DFT results

compound; space group; system; functional; remark; result
aqueous peracetic acid oxidizing the Si-Si bond of the SiGe model cluster Si(OH)3-Si(SiH3)(GeH3)2; -; with 3 extra water molecules treated explicitly, 1 mol L⁻¹ etchant, oxidation via a multistep mechanism; LC-ωPBE-D3(BJ)/SMD//B3LYP-D4; this method missed its lab check; "Gibbs free energy barrier at 25 °C (largest rise from the reactants or any preceding minimum) 85.0 kJ/mol; log₁₀(k_TST/s⁻¹) per bond (25 °C, [etchant] = 1 M) -2.1"
hydroxylated monoclinic HfO2(-111), with 2.3 terminal OH and 2.3 bridging OH per nm²; -; "W atom (in Cl4W; bonded to 4 Cl, and to 2 O of the surface) of the adsorbed product of the step O-H* + WCl5 → O-WCl4* + HCl, coverage 0.76 per nm²"; r2SCAN ΔSCF on r2SCAN+rVV10 geometries; "its lab check passed, but had no case like this; its calibration, in a metal, may not carry over; the product may have lower forms; about the mean of a spin-split line; less sure for a transition metal in a compound"; W 4f7/2 core ionization energy (relative to the vacuum level of the surface with no adsorbate, calibrated using one experimental peak) 39.61 eV
non-crystalline In2O3; -; reaction In-O + CH3OH → In-OCH3 + H-O of one molecule with one In-O bond, one reaction site selected for a low transition state, bond length 2.23 Å, 5 O on the attacked In, 4 In on the leaving O, angles to that bond at O of 95°, 109° and 111°; r2SCAN+rVV10; "this method missed its lab check on reaction energies; a learned potential made the glass; other bonds change too; the search is unsure in glasses with a metal; the molecule falls apart with no barrier; includes a lasting rearrangement of the glass"; "Gibbs energy of reaction ΔrG (25 °C, all partial pressures 1 bar) 2.22 eV; Gibbs energy of reaction ΔrG (400 °C, all partial pressures 1 bar) 3.02 eV; Gibbs energy of reaction ΔrG (900 °C, all partial pressures 1 bar) 4.04 eV"
elementary step CH3CH(CH3)OH* → CH3CH(CH2)OH* + H* on CH3-covered Ru(0001) with 5.9 preadsorbed CH3 per nm²; -; in-plane cell area 1.02 nm²; optB88-vdW//rev-vdW-DF2; the same calculation in rev-vdW-DF2 missed its lab check on clean surfaces' barriers; "activation energy from the adsorbed reactant 0.90 eV; difference in gas-referenced transition-state energy between the covered and clean surfaces (covered − clean) 0.35 eV"
product complex of the gas-phase ligand exchange Rh(acac)(cod) + Al(CH3)2Cl → Rh(cod)Cl + Al(acac)(CH3)2; -; "singlet; acac: acetylacetonate, cod: 1,5-cyclooctadiene"; ωB97X-D3(BJ); -; "d(Rh–O) for the bond broken by the reaction 3.35 Å; Rh-O MBO (bond broken on reaction) 0.00; d(Al–Cl) for the bond broken by the reaction 2.43 Å; Al-Cl MBO (bond broken on reaction) 0.45; Rh-Cl bond distance (bond that forms during the reaction) 2.35 Å; Mayer bond order of the Rh–Cl bond formed in the reaction 0.65"
pristine Mo(110) slab; -; band of the symmetric Mo-O stretch of OH bonded to three Mo (one mode per cell) at the reacting site before the step OH* → O* + H* (earlier: OH is adsorbed alone), in-plane cell area of 1.1 nm²; GGA-PBEsol; -; avg. bond length (stretching bonds) 2.159 Å
TiO2 in the rutile structure with Ti partially replaced by In and P (1 and 1, respectively, in 16 formula units); -; space group Cm, lowest-energy configuration sampled, fully relaxed at zero pressure, a ≤ b in the parent rutile frame; DFT-LDA; not checked against measurements; "cell parameter a 4.555 Å; lattice parameter b 4.555 Å; cell length c 2.923 Å; cell volume per formula unit 30.32 Å³; largest deviation of α, β or γ from 90° 0.7 °"
monoclinic zirconia; -; Ge–N complex (Ge_Zr–N_O), most favourable atomic arrangement for each defect charge; DD-r2SCAN; not checked against measurements; "minimum eigenvalue of the elastic dipole tensor P(q = -1), electron chemical potential at the VBM (positive for a defect that expands the host) -12.7 eV; P2 (principal elastic dipole components ordered P1 ≤ P2 ≤ P3, positive = expansive), q = -1, EF = E_VBM 3.5 eV; largest elastic dipole eigenvalue at charge -1, Fermi energy at the valence-band maximum (positive if the lattice expands) 8.4 eV"
amorphous 3:2:1 indium-gallium-zinc oxide; -; Ga atom (bonded to 4 O at 1.83 to 1.91 Å), pristine, quenched model 4; HSE06 on r2SCAN geometries; "such values missed their lab check; a learned potential made the glass"; ⁷¹Ga C_Q 26.2 MHz
amorphous Ga-Zn oxide (Ga:Zn = 1:1); -; Ga atom (bonded to 5 O at 1.81 to 2.15 Å), defect-free, quenched sample 8; HSE06 on r2SCAN geometries; "such values missed their lab check; a learned potential made the glass"; ⁷¹Ga C_Q 17.4 MHz
Al2O3 on Ga-terminated GaSb(001); -; "O atom (bonded to 3 Al at 1.74 to 2.00 Å; 5.4 Å into the amorphous Al2O3 from the interface) in a stack"; HSE; one small model of the interface; IAO atomic charge of oxygen in the electronic ground state -0.89 e
regular Zr–O bond near the m-ZrO2(001)/a-SiO2 interface; -; 0.3 Å into the monoclinic ZrO2 from interface 1, total charge 0, reaction: Zr-O + H2 → Zr-H + H-O; r2SCAN+rVV10; "one path at one site in one model; not checked against measurements"; "forward reaction barrier 1.67 eV; reverse energy barrier 0.51 eV; energy of reaction (final minus initial state) 1.16 eV"
GaN(0001)–Al2O3 interface structure; -; "interstitial H (charge +1; 2.6 Å into the amorphous Al2O3 from the interface at the Ga face (0001) of GaN; nearest its centre are H at 0.0 Å, O at 1.0 Å and Al at 2.3 Å) in a stack"; PBEsol on HSE06 geometries; "atoms' shifts narrowly missed their lab check; one small model of the interface; the glass has partly ordered"; "defect-induced initial-state O 1s CLS of a single atom at 1.0 Å from the centre of the defect 2.16 eV; defect-induced initial-state Al 2p CLS of a single atom at 2.3 Å from the centre of the defect 0.87 eV; defect-induced initial-state Al 2p CLS of a single atom at 2.4 Å from the centre of the defect 0.70 eV; change in O 1s binding energy on introducing the defect (initial-state model, single atom, lower in value of 2 kinds of site 2.4 Å from the defect centre) 0.46 eV; defect-induced chemical shift of the oxygen 1s binding energy (initial state, one atom, higher-valued of 2 environments at 2.4 Å from the defect centre) 0.53 eV; defect-induced initial-state O 1s CLS of a single atom at 2.5 Å from the centre of the defect 0.34 eV"
(0001) surface of α-Al2O3, hydroxylated with 15.3 bridging OH per nm²; -; "reaction O-H* + O-Al(OiPr)2* → (O)2Al(OiPr)* + iPrOH (later ligand exchange; following O-H* + Al(OiPr)3 → O-Al(OiPr)2* + iPrOH; the grafted Al is bonded to one O and two OH of the surface), in-plane supercell area of 1.37 nm²"; HSE06-D3(BJ)//r2SCAN+rVV10; not checked against measurements; "reaction energy ΔE with the products at infinite separation 0.66 eV; reaction energy to the infinitely separated products, at the most favorable site found 0.59 eV; reaction energy to the adsorbed products, before desorption -0.23 eV; energy of desorption of the volatile reaction product 0.89 eV"
cobalt; Fm-3m; single B-step kink (close-packed step, triangular microfacet) on (111), from the unreconstructed (9 11 5) vicinal surface, kink spacing 6.1 Å, terrace width 7.1 Å; GGA-PBEsol; the same calculation in r2SCAN+rVV10 missed its lab check; "kink energy 257 meV; inverse linear density of thermal kinks estimated at 25 °C with no kink–kink interaction 2700 nm; inverse linear density of thermal kinks estimated at 200 °C with no kink–kink interaction 67 nm; inverse linear density of thermal kinks estimated at 400 °C with no kink–kink interaction 11 nm"
amorphous Al2O3 on amorphous InGa3Zn2O8; -; "Al atom (bonded to 4 O at 1.77 to 2.01 Å and 1 N at 2.01 Å; bonded to the added N; 0.1 Å into the amorphous InGa3Zn2O8 from the interface) at N on O's site with added H (charge 0; 1.0 Å into the amorphous InGa3Zn2O8 from the interface) in a stack"; PBEsol ΔSCF on HSE06 geometries; "atoms' shifts narrowly missed their lab check; one small model of the interface; the frozen core made Al's shifts 12% off in test molecules"; "Al 2p BE shift vs. the same atom without the defect -0.09 eV; Al 2p binding-energy shift excluding final-state screening, vs. the same atom with no defect -0.01 eV; final-state (screening) contribution to the Al 2p binding energy shift relative to the same atom in the defect-free structure -0.08 eV"
HfZrO4; Pc; Y on Zr's site next to a vacancy of O, on the O site with 1 Hf + 2 Zr neighbours at a mean 2.11 Å, net spin 0 μB at charge -1 and 1 μB at charge -2, in a metastable form at charge -1; HSE; "one charge is never the lowest (negative U); the pair isn't bound at some charges; from an extrapolated curve; such barriers missed their lab check, and real ones can be far lower"; Eb (Marcus), electron capture, q = -1 0.08 eV
product complex of the gas-phase ligand exchange V(N(CH3)2)4 + AlH3 → VH(N(CH3)2)3 + AlH2(N(CH3)2); -; spin-1/2 state; ωB97M-V//ωB97X-D3(BJ); not checked against measurements; relative enthalpy ΔH at 298 K (isolated reactants taken as zero) -145.6 kJ/mol
HfO2 (polar orthorhombic Pca2₁) doped with Mg on 6.25% of the cation sublattice and charge-balanced by vacancies on 3.12% of O sites; -; in-plane lattice fixed to the polar phase's (111) plane at +2% biaxial strain, most stable orientation of this phase, one Hf30Mg2O62 special quasirandom structure; r²SCAN; not checked against measurements; energy referenced to the polar Pca21 film 0.5 meV per formula unit
amorphous InGaZnO4 of low density (5.24 g/cm³); -; "Ga atom (bonded to 4 O; to 5 O without the defect; 2.60 Å from the defect) at an O vacancy with one H 3.1 Å away (charge -1; as H on metal; the missing O was bonded to 1 In, 2 Ga and 1 Zn; the metals nearest to the vacant site are Zn at 1.6 Å, In at 2.0 Å, Ga at 2.3 Å, In at 3.2 Å and Ga at 3.4 Å)"; r²SCAN; "not checked against measurements; a learned potential made the glass; it may ionize in a larger cell; metals trap two of the electrons, and in HSE06 such forms are almost never as stable as charge +1; without the cell's charged background, about 0.2 eV higher per unit of positive charge; with the core hole its sign may differ"; "initial-state ΔBE(Ga 1s) vs. the Ga mean in the defect-free film -0.06 eV; initial-state Ga 1s core-level binding energy shift relative to the same atom in the defect-free structure 0.03 eV"
pristine Rh(111) slab; -; band of the antisymmetric C-H stretch of CH3 bonded to Al (2 modes per cell) at the reacting site after the step AlMe3 → AlMe2* + Me*, in-plane cell area of 1.0 nm²; r2SCAN+rVV10; "such values missed their lab check in r2SCAN+rVV10; the product may have lower forms"; "intensity-weighted mean harmonic frequency 3094 cm⁻¹; ν_anh (Morse estimate) 2967 cm⁻¹; harmonic frequency of the deuterated isotopologue (D replacing H) 2288 cm⁻¹"
amorphous Si3N4 bearing fluorine and NH in a rearranged geometry; -; one impact of a neutral 5 eV H atom, normal incidence at 0 K, aimed 0.1 Å off the highest Si, the path missing an F 0.6 Å above the top by 0.69 Å and an Si 0.8 Å below the top by 0.10 Å, z measured downward from the host's highest atom, negative above it; r2SCAN molecular dynamics; "one trajectory, not a mean; a learned potential made the glass"; "nearest-neighbor distance of the projectile at t = 0.3 fs 2.86 Å; nearest-neighbor distance of the projectile at t = 2.3 fs 2.25 Å; nearest-neighbor distance of the projectile at t = 4.4 fs 1.67 Å; nearest-neighbor distance of the projectile at t = 6.6 fs 1.16 Å; nearest-neighbor distance of the projectile at t = 9.5 fs 1.06 Å; nearest-neighbor distance of the projectile at t = 12.3 fs 1.61 Å"
P_Ge + H near the GeO2/Ge(001) interface; -; 3.6 Å deep in Ge, measured from interface 1; HSE; one site in one model; "net spin polarization N↑ − N↓ in charge state +1 1 μ_B; Hirshfeld spin population of the most spin-polarized atom, Ge, charge state +1 0.35 μ_B"
calcium fluoride; Fm-3m; La–La complex (La_Ca–La_Ca), most favourable atomic arrangement for each defect charge; HSE; "the supercell may bias an open shell's anisotropy; not checked against measurements"; "formation enthalpy change ΔHf of the defect (q = +1, EF = E_VBM) at -1.5% hydrostatic volumetric strain 168 meV; formation enthalpy change ΔHf of the defect (q = +1, EF = E_VBM) at +1.5% hydrostatic volumetric strain -159 meV; change in defect formation energy at -2% biaxial strain in the (001) plane, most favorable orientation, charge state +1, Fermi level at the VBM 338 meV; change in defect formation energy at +2% biaxial strain in the (001) plane, most favorable orientation, charge state +1, Fermi level at the VBM -221 meV; strain-induced shift in formation energy for the lowest-energy defect orientation, uniaxial stress along [110], -1% strain, q = +1, EF = E_VBM 29 meV; strain-induced shift in formation energy for the lowest-energy defect orientation, uniaxial stress along [110], +1% strain, q = +1, EF = E_VBM -32 meV"